Within r2SCAN, the (210) surface of B2 RhAl (space group Pm-3m) is found to have a surface energy of 2.36 J/m². HeTi8 (space group P3m1) (spin polarisation off) was studied in r2SCAN, where its energy of formation equals 0.29 eV per atom. LaPdP (space group P63/mmc) was studied in r2SCAN, where its energy of formation equals -1.44 eV per atom. WNiSi (space group Cmcm) was studied in r2SCAN, where its energy of formation equals -0.42 eV per atom. Within VASP (PBEsol with hybrid band edges), SnSe with 10^18.83 sodium dopant atoms per cubic centimetre, synthesized at 370 °C with the anion share set to 1 is found to have a log10 of the holes per cm³ of 18.86, a log10 of the compensating charge per cm³ of 12.55, a log10 of the solubility per cm³ of 19.69 and a supersaturation of -0.230 eV. 10^20 cm⁻³ Ga-doped silicon grown at a temperature of 1200 °C was studied in HSE (25% exact exchange in Si, 33% in Ge) defect energies with mass action, where its log10 of the holes per cm³ equals 20.00 and its supersaturation equals -0.0361 eV. Within VASP (PBEsol with hybrid band edges), MoSe2 with 5% MoS2, doped with 10^20.05 cm⁻³ Nb, grown at 1100 °C with anion share 0.5 (remark: an upper limit) is found to have a log10 of the compensating charge per cm³ of 12. Ba(BrO3)Br (space group Pnma) was studied in r2SCAN, where its net moment equals 0.00 μB per atom. Within r²SCAN+D4, YBiO2Cl2 (space group P4/nmm) is found to have a mean electron mass of 0.46 electron masses. Within r²SCAN+rVV10, K3HfBeP3 (space group Pmn2_1) (spin polarisation off) is found to have an energy of formation of -0.59 eV per atom. Pt2Be (space group Fm-3m) was studied in PBE, where its net moment equals 0.00 μB per atom. Within r²SCAN+rVV10, NaBaI3 (space group R-3) is found to have a volume of 45.0 Å³ per atom.